First-principles data

crystal	space group	case	method	remark	result
Zn₃CdHg₂S₆	P1	-	r2SCAN meta-GGA	-	hole eff. mass (directional harmonic avg.) 0.358 m₀; Hill-averaged shear modulus GH 23.73 GPa; Young's modulus (Voigt–Reuss–Hill average) 63.75 GPa; energy of mixing ΔE_mix (reference states: Cd₂HgS₃ and Zn₂HgS₃, both in space group Cmc21) 4.775 meV per atom; ν_VRH 0.343; polycrystalline longitudinal elastic wave velocity vl 4.228 km s⁻¹
ruthenium monoboride(101̄0) surface	P6₃/mmc	7.4 Å thick	HSE06 hybrid DFT	-	E_vac − EF 5.01 eV
Li₂MnF₅	C2/c	Va(F)⁰ (next to 3 Li and 1 Mn), 32-atom host supercell, chemical potentials taken from the elemental phases	r2SCAN+rVV10	-	formation enthalpy 4.07 eV
Ba3SeO6	R-3	neutral O vacancy, 30-atom cell	mBJ	-	calculated largest energy gap near the Fermi level 2.854 eV; calculated E_LUMO − E_HOMO 2.854 eV
Ga₂Al₄AsSb₅	P3m1	Mg(Al) (site 2 of 4), 1 of 16 replaced	r2SCAN+rVV10	doubtful: the moment doesn't fit the electron count, so bands are partly filled on this k-mesh	total spin moment per cell 0.543 Bohr magnetons; maximum site-projected spin moment 0.051 Bohr magnetons
Nb₂Si	I4/mcm	-	HSE06 hybrid DFT	doubtful: it includes the strain energy of another functional's geometry	ΔHf -0.69 eV per atom
Zr₃Pt₅	P4/mmm	Ta(Zr) (14-fold site), 1 of 12 replaced	SevenNet-0 (machine-learned potential)	-	substitution energy E_sub 0.80 eV
ZrAuIn	P6̄2m	-	DFT (PBEsol)	-	elastic stiffness c33 163.6 GPa; elastic stiffness c44 74.40 GPa; ν_VRH 0.315; polycrystalline longitudinal elastic wave velocity vl 4.329 km s⁻¹; isotropic aggregate VS 2.251 km s⁻¹; θD from elastic constants 275.4 K